Computed values

DFT (r2SCAN) predicts that mullite-type Bi2Ga4O9 has a conduction-band density-of-states effective mass of 0.71 m_0, a conduction band effective density of states Nc at room temperature of 1.5e+19 cm⁻³, an energy separation to the next conduction band of 0.71 eV, a hole mass of 4.4 m_0, a hole density-of-states effective mass of 9.2 m_0 and an effective valence band density of states (300 K) of 7e+20 cm⁻³.
r2SCAN+rVV10 gives KSmSeS [R3m] a conduction-band density-of-states effective mass of 1.4 m_0, a conduction band effective density of states Nc at room temperature of 4e+19 cm⁻³, an energy separation to the next conduction band of 2.39 eV, a hole mass of 0.81 m_0, a hole density-of-states effective mass of 1.6 m_0 and an effective valence band density of states (300 K) of 4.9e+19 cm⁻³.
r2SCAN+rVV10 gives KHgIBr2 [P21/m] a conduction-band density-of-states effective mass of 0.50 m_0, a conduction band effective density of states Nc at room temperature of 8.8e+18 cm⁻³, an energy separation to the next conduction band of 0.32 eV, a hole mass of 1.4 m_0, a hole density-of-states effective mass of 2.9 m_0 and an effective valence band density of states (300 K) of 1.2e+20 cm⁻³.
DFT (r2SCAN) gives LiEuGaF6 [P-31c] a conduction-band density-of-states effective mass of 0.34 m_0, a conduction band effective density of states Nc at room temperature of 5.1e+18 cm⁻³, a splitting between the lowest CB and the next like-spin CB of 1.23 eV, an energy offset to the CBM of the other spin channel of 0.22 eV and a spacing between the uppermost valence band and the next one of like spin of 0.00 eV.
DFT (r2SCAN) gives CaV2O6 [P-31m] a conduction-band density-of-states effective mass of 11 m_0, a conduction band effective density of states Nc at room temperature of 8.9e+20 cm⁻³, an energy separation to the next conduction band of 0.37 eV, a hole mass of 2.1 m_0, a hole density-of-states effective mass of 5.9 m_0 and an effective valence band density of states (300 K) of 3.6e+20 cm⁻³.
r2SCAN+U predicts that Y2NiRuO6 [P21/c] has a conduction-band density-of-states effective mass of 10 m_0, a conduction band effective density of states Nc at room temperature of 8.3e+20 cm⁻³, a splitting between the lowest CB and the next like-spin CB of 0.00 eV, an energy offset to the CBM of the other spin channel of 1.34 eV, a hole mass of 3.1 m_0 and a hole density-of-states effective mass of 3.2 m_0.
DFT (r2SCAN) predicts that Ag2Hf(BO3)2 [C2/m] has a conduction-band density-of-states effective mass of 0.44 m_0, a conduction band effective density of states Nc at room temperature of 7.2e+18 cm⁻³, an energy separation to the next conduction band of 2.74 eV, a hole mass of 2.3 m_0, a hole density-of-states effective mass of 4.0 m_0 and an effective valence band density of states (300 K) of 2e+20 cm⁻³.
DFT (r2SCAN) gives Y2NpO6 [Immm] a conduction-band density-of-states effective mass of 7.0 m_0, a conduction band effective density of states Nc at room temperature of 4.7e+20 cm⁻³, a splitting between the lowest CB and the next like-spin CB of 0.00 eV, an energy offset to the CBM of the other spin channel of 0.50 eV, a hole mass of 6.9 m_0 and a hole density-of-states effective mass of 8.5 m_0.
r2SCAN+U predicts that Na2ScMoO4 [P2/m] has a conduction-band density-of-states effective mass of 3.8 m_0, a conduction band effective density of states Nc at room temperature of 1.8e+20 cm⁻³, a splitting between the lowest CB and the next like-spin CB of 0.03 eV, a hole mass of 3.4 m_0, a hole density-of-states effective mass of 4.4 m_0 and an effective valence band density of states (300 K) of 2.3e+20 cm⁻³.
DFT (r2SCAN) predicts that BaAg2ZnF8 [P-1] has a conduction-band density-of-states effective mass of 11 m_0, a conduction band effective density of states Nc at room temperature of 8.6e+20 cm⁻³, a splitting between the lowest CB and the next like-spin CB of 0.01 eV, a hole mass of 7.1 m_0, a hole density-of-states effective mass of 7.2 m_0 and an effective valence band density of states (300 K) of 4.8e+20 cm⁻³.
r2SCAN+U predicts that Ba2CrHfO6 [I4/mmm] has a conduction-band density-of-states effective mass of 1.6 m_0, a conduction band effective density of states Nc at room temperature of 5.1e+19 cm⁻³, a splitting between the lowest CB and the next like-spin CB of 1.51 eV, a hole mass of 3.0 m_0, a hole density-of-states effective mass of 4.6 m_0 and an effective valence band density of states (300 K) of 2.5e+20 cm⁻³.
r2SCAN+U+rVV10 predicts that K2LiMnCl5 [Cmc21] has a conduction-band density-of-states effective mass of 16 m_0, a conduction band effective density of states Nc at room temperature of 1.5e+21 cm⁻³, a splitting between the lowest CB and the next like-spin CB of 0.00 eV, a hole mass of 9.3 m_0, a hole density-of-states effective mass of 6.8 m_0 and an effective valence band density of states (300 K) of 4.4e+20 cm⁻³.
r2SCAN+rVV10 gives NaLuSe2 [R-3m] a conduction-band density-of-states effective mass of 1.3 m_0, a conduction band effective density of states Nc at room temperature of 3.8e+19 cm⁻³, an energy separation to the next conduction band of 2.36 eV, a hole mass of 0.66 m_0, a hole density-of-states effective mass of 1.4 m_0 and an effective valence band density of states (300 K) of 4.1e+19 cm⁻³.
r2SCAN+rVV10 predicts that C20H20I2N8 [P-1] has a conduction-band density-of-states effective mass of 13 m_0, a conduction band effective density of states Nc at room temperature of 1.1e+21 cm⁻³, an energy separation to the next conduction band of 0.00 eV, a hole mass of 11 m_0, a hole density-of-states effective mass of 8.0 m_0 and an effective valence band density of states (300 K) of 5.7e+20 cm⁻³.
DFT (r2SCAN) gives Sr3AgSbO6 [R-3c] a conduction-band density-of-states effective mass of 0.39 m_0, a conduction band effective density of states Nc at room temperature of 6.1e+18 cm⁻³, an energy separation to the next conduction band of 1.89 eV, a hole mass of 4.6 m_0, a hole density-of-states effective mass of 13 m_0 and an effective valence band density of states (300 K) of 1.2e+21 cm⁻³.
r2SCAN+rVV10 predicts that AgAlGeSe4 [I-4] has a conduction-band density-of-states effective mass of 1.5 m_0, a conduction band effective density of states Nc at room temperature of 4.5e+19 cm⁻³, an energy separation to the next conduction band of 1.04 eV, a hole mass of 1.4 m_0, a hole density-of-states effective mass of 3.9 m_0 and an effective valence band density of states (300 K) of 1.9e+20 cm⁻³.
r2SCAN+rVV10 predicts that K6Si2OS6 [P21/c] has a conduction-band density-of-states effective mass of 0.40 m_0, a conduction band effective density of states Nc at room temperature of 6.5e+18 cm⁻³, an energy separation to the next conduction band of 0.73 eV, a hole mass of 8.5 m_0, a hole density-of-states effective mass of 9.8 m_0 and an effective valence band density of states (300 K) of 7.7e+20 cm⁻³.
r2SCAN+rVV10 predicts that C13H22N2O2 [P-1] has a conduction-band density-of-states effective mass of 4.9 m_0, a conduction band effective density of states Nc at room temperature of 2.8e+20 cm⁻³, an energy separation to the next conduction band of 0.32 eV, a hole mass of 7.8 m_0, a hole density-of-states effective mass of 11 m_0 and an effective valence band density of states (300 K) of 9.3e+20 cm⁻³.
r2SCAN+rVV10 gives C13H9ClFNO [Cc] a conduction-band density-of-states effective mass of 5.0 m_0, a conduction band effective density of states Nc at room temperature of 2.8e+20 cm⁻³, an energy separation to the next conduction band of 0.00 eV, a hole mass of 13 m_0, a hole density-of-states effective mass of 13 m_0 and an effective valence band density of states (300 K) of 1.1e+21 cm⁻³.
DFT (r2SCAN) gives ZrTiRh2Sb2 [Pm] a conduction-band density-of-states effective mass of 0.76 m_0, a conduction band effective density of states Nc at room temperature of 1.7e+19 cm⁻³, an energy separation to the next conduction band of 0.06 eV, a hole mass of 0.76 m_0, a hole density-of-states effective mass of 2.3 m_0 and an effective valence band density of states (300 K) of 8.9e+19 cm⁻³.
r2SCAN+rVV10 gives C13H13Cl2CuN3OS [P-1] a conduction-band density-of-states effective mass of 8.5 m_0, a conduction band effective density of states Nc at room temperature of 6.2e+20 cm⁻³, a splitting between the lowest CB and the next like-spin CB of 0.00 eV, an energy offset to the CBM of the other spin channel of 1.68 eV, a hole mass of 19 m_0 and a hole density-of-states effective mass of 9.8 m_0.
r2SCAN+rVV10 predicts that C11H9CuN2O6P [P-1] has a conduction-band density-of-states effective mass of 12 m_0, a conduction band effective density of states Nc at room temperature of 1e+21 cm⁻³, a splitting between the lowest CB and the next like-spin CB of 0.06 eV, an energy offset to the CBM of the other spin channel of 0.25 eV, a hole density-of-states effective mass of 11 m_0 and an effective valence band density of states (300 K) of 9.6e+20 cm⁻³.
DFT (r2SCAN) predicts that FrTlCuF6 [Imma] has a conduction-band density-of-states effective mass of 1.6 m_0, a conduction band effective density of states Nc at room temperature of 5.1e+19 cm⁻³, a splitting between the lowest CB and the next like-spin CB of 0.18 eV, a hole mass of 3.2 m_0, a hole density-of-states effective mass of 4.8 m_0 and an effective valence band density of states (300 K) of 2.6e+20 cm⁻³.
DFT (r2SCAN) gives Ra2YNbO6 [Fm-3m] a conduction-band density-of-states effective mass of 3.2 m_0, a conduction band effective density of states Nc at room temperature of 1.4e+20 cm⁻³, an energy separation to the next conduction band of 0.00 eV, a hole mass of 2.4 m_0, a hole density-of-states effective mass of 10 m_0 and an effective valence band density of states (300 K) of 8e+20 cm⁻³.
DFT (r2SCAN) gives CaAcPuO6 [P-31c] a conduction-band density-of-states effective mass of 34 m_0, a conduction band effective density of states Nc at room temperature of 5e+21 cm⁻³, a splitting between the lowest CB and the next like-spin CB of 0.02 eV, a hole mass of 2.8 m_0, a hole density-of-states effective mass of 3.2 m_0 and an effective valence band density of states (300 K) of 1.4e+20 cm⁻³.
r2SCAN+U gives Tl2NiCo3F12 [C2/m] a conduction-band density-of-states effective mass of 7.7 m_0, a conduction band effective density of states Nc at room temperature of 5.4e+20 cm⁻³, a splitting between the lowest CB and the next like-spin CB of 0.04 eV, an energy offset to the CBM of the other spin channel of 3.15 eV, a hole mass of 34 m_0 and a hole density-of-states effective mass of 13 m_0.
r2SCAN+rVV10 predicts that LaAgTeS [R-3m] has a conduction-band density-of-states effective mass of 2.8 m_0, a conduction band effective density of states Nc at room temperature of 1.2e+20 cm⁻³, an energy separation to the next conduction band of 0.51 eV, a hole mass of 1.2 m_0, a hole density-of-states effective mass of 2.9 m_0 and an effective valence band density of states (300 K) of 1.2e+20 cm⁻³.
DFT (r2SCAN) predicts that perovskite LuGaO3 [Pnma] has a conduction-band density-of-states effective mass of 0.40 m_0, a conduction band effective density of states Nc at room temperature of 6.3e+18 cm⁻³, an energy separation to the next conduction band of 2.15 eV, a hole mass of 7.4 m_0, a hole density-of-states effective mass of 11 m_0 and an effective valence band density of states (300 K) of 9.8e+20 cm⁻³.
r2SCAN+U gives RaCo2(PO4)2 [R-3] a conduction-band density-of-states effective mass of 3.9 m_0, a conduction band effective density of states Nc at room temperature of 2e+20 cm⁻³, a splitting between the lowest CB and the next like-spin CB of 0.35 eV, an energy offset to the CBM of the other spin channel of 1.56 eV, a hole mass of 7.4 m_0 and a hole density-of-states effective mass of 9.0 m_0.
r2SCAN+U predicts that YMnGeO5 [P-1] has a conduction-band density-of-states effective mass of 5.2 m_0, a conduction band effective density of states Nc at room temperature of 3e+20 cm⁻³, a splitting between the lowest CB and the next like-spin CB of 0.99 eV, a hole mass of 3.8 m_0, a hole density-of-states effective mass of 5.0 m_0 and an effective valence band density of states (300 K) of 2.8e+20 cm⁻³.
r2SCAN+rVV10 predicts that FrK2H3 [P-3m1] has a conduction-band density-of-states effective mass of 1.3 m_0, a conduction band effective density of states Nc at room temperature of 3.7e+19 cm⁻³, an energy separation to the next conduction band of 1.33 eV, a hole mass of 0.87 m_0, a hole density-of-states effective mass of 1.0 m_0 and an effective valence band density of states (300 K) of 2.6e+19 cm⁻³.
DFT (r2SCAN) predicts that Li4SrN2 [I41/amd] has a conduction-band density-of-states effective mass of 0.31 m_0, a conduction band effective density of states Nc at room temperature of 4.2e+18 cm⁻³, an energy separation to the next conduction band of 1.23 eV, a hole mass of 4.6 m_0, a hole density-of-states effective mass of 7.2 m_0 and an effective valence band density of states (300 K) of 4.9e+20 cm⁻³.